DFT results

| Compound | Symmetry | System | Theory | Density of states N(E) averaged over approximately EF ± 0.4 eV [states/eV per atom] |
|---|---|---|---|---|
| monoclinic ordered Hf₀.₂₅Zr₀.₅Ti₀.₂₅Si | Pm | niobium on the zirconium site (Nb_Zr) (site 4 of 4), 25% Nb substitution | DFT-PBE | 0.372 |
| cubic Ti₃AlN₄ | P-43m | neutral aluminum vacancy (V_Al), periodic cell with 32 atoms | DFT-PBEsol | 0.493 |